Calculated properties

crystal & symmetry & case & theory & remark & result \\
\hline
CsSiP$_2$O$_7$F & P2$_1$ & Sn-on-P substitution (site 2 of 2), substitution level 1/8 & DFT-PBEsol & - & substitution energy E$_{sub}$ 6.36 eV \\
Zr$_{10}$CrSb$_4$As & C2 & neutral As antisite on the Sb site, 32-atom supercell & DFT-PBEsol & - & DOS within ~0.4 eV of E$_F$ 0.844 states/eV per atom \\
Cs$_2$NiH$_4$ (cesium nickel hydride) & I4/mmm & (100) surface, 12.2 Å slab & DFT-HSE06 & - & calculated bandgap 2.68 eV \\
Hf$_2$ZrS$_4$Se$_2$ & Cm & two-dimensional crystal, layer count 2 & HSE06+D3 & doubtful & EA 4.92 eV \\
CuAl$_2$O$_4$ (copper aluminate) & I4$_1$/amd & Be-on-Al substitution, substitution level 1/8 & DFT-PBEsol & - & DOS within ~0.4 eV of E$_F$ 0.464 states/eV per atom; spin polarization P close to the Fermi level -69.00 %; cell spin magnetic moment 4.998 Bohr magnetons; highest spin magnetic moment among all atomic sites 0.709 Bohr magnetons \\
intermetallic Pd$_4$NiAl$_5$ (110) & P4/mmm & 6.3 Å slab & BEEF-vdW & - & DOS within ~0.2 eV of E$_F$ 0.424 states/eV per atom \\
intermetallic Ca$_6$ZnAl & C2/m & neutral vacant Al site, 32-atom supercell & DFT-HSE06 & - & DOS within ~0.4 eV of E$_F$ 0.713 states/eV per atom \\
TaWS$_3$Te & P1 & neutral W antisite on the Ta site (6-fold site), 24-atom supercell, elemental reference states & DFT-HSE06 & doubtful: it includes the strain energy of another functional's geometry & formation energy E$_f$ 0.99 eV \\
intermetallic W$_3$Ru$_3$Pt$_2$ & Pmmm & - & DFT-HSE06 & - & DOS within ~0.4 eV of E$_F$ 0.439 states/eV per atom \\
CaTlBr3 & P21/m & sheet, 1 layer & r²SCAN+rVV10 & - & ionization energy 6.73 eV \\
monoclinic Pt$_3$Si & - & - & DFT-r2SCAN & - & mean atomic volume 14.9 Å³/atom \\
HfNbMnCo & F-43m & - & r²SCAN+rVV10 & - & DOS within ~0.2 eV of E$_F$ 0.493 states/eV per atom; mean Fermi speed 3.687 10⁵ m/s; spin polarization P close to the Fermi level 61.97 %; highest spin magnetic moment among all atomic sites 1.405 Bohr magnetons \\
Li$_2$PtBr$_6$ (lithium platinum bromide) & P-31m & - & DFT (LDA) & doubtful: it includes the strain energy of another functional's geometry & formation enthalpy -1.17 eV/atom \\
Sn$_5$Se$_6$ (tin selenide) & C2/m & - & DFT-r2SCAN & - & mean atomic volume 27.7 Å³/atom \\
Cs$_4$Cu$_2$SbBi & Amm2 & Zn-on-Cu substitution, 25% Zn doping & r²SCAN+D4 & - & cell spin magnetic moment 0.989 Bohr magnetons; highest spin magnetic moment among all atomic sites 0.094 Bohr magnetons \\
W6Mo3Cr3C2N10 & Cm & - & HSE12s & - & calculated bandgap 0.00 eV \\
intermetallic MgZrRhIn & F-43m & Ta-on-Zr substitution, substitution level 1/16 & BLYP & doubtful: it includes the strain energy of another functional's geometry & substitution energy E$_{sub}$ 1.28 eV \\
intermetallic SrSc$_4$Zn$_5$ (110) & P4/mmm & 4.8 Å slab & DFT-r2SCAN & - & WF 3.45 eV \\
intermetallic Pt$_3$Ag$_2$ (0001) & R-3m & 11.7 Å slab & rev-vdW-DF2 & - & WF 6.16 eV \\
intermetallic Ca$_2$Ga$_3$Al (010) & Cm & 6.7 Å slab & DFT-r2SCAN & - & surface energy γ 0.95 J m-2 \\
NaBiHf2O6 & R3 & N substituting for O (2-fold site), 1 in 18 & DFT-HSE06 & - & calculated largest eigenvalue gap in the neighborhood of the Fermi level 2.248 eV; calculated occupied-unoccupied gap 1.390 eV; cell spin magnetic moment 1 Bohr magnetons; highest spin magnetic moment among all atomic sites 0.523 Bohr magnetons \\
MgPb4S2Se3 & R3m & - & DFT-PBEsol & - & B$_0$ 58 GPa \\
intermetallic Ru$_3$RhAl$_4$ (100) & I4/mmm & 10.5 Å slab & DFT-PBEsol & doubtful & DOS within ~0.2 eV of E$_F$ 0.722 states/eV per atom \\
intermetallic Zr$_5$TiZn$_4$ & P4/mmm & neutral vacant Ti site, 40-atom supercell & DFT-r2SCAN & - & displacement d$_{max}$ of the most displaced host atom 0.203 Å \\